[PBEsol] tetragonal NW₂ (I4₁/amd, No. 141), randomly distributed Cl_N substitutional defects, defect-to-lattice-site ratio 6.2:100, corresponding to 19% of the nitrogen positions (remark: the lattice partly rebuilt itself on relaxing; a cell changed shape, which a film might not allow; not fully relaxed): typical nearest-neighbor distance d(Cl–Cl) = 3.62 Å, typical nearest-neighbor distance from Cl to N = 2.69 Å, typical nearest-neighbor distance from Cl to W = 2.32 Å, typical nearest-neighbor distance d(N–N) = 2.78 Å, typical nearest-neighbor distance from N to W = 2.06 Å, typical nearest-neighbor distance d(W–W) = 2.67 Å